Calculations on an extra O atom in amorphous Al60Ti40 (in one cell, at the most stable site, with nearby atoms Ti 1.95, Ti 1.99, Ti 2.08, Ti 2.14, Ti 2.20 Å away) with r2SCAN meta-GGA (remark: a learned potential made the glass) yield an approximate partial atomic volume of oxygen of 2.9 Å3, a change in the cell's magnetic moment on adding O of -2.17 μB and a displacement of the most displaced host atom (Al) of 0.42 Å.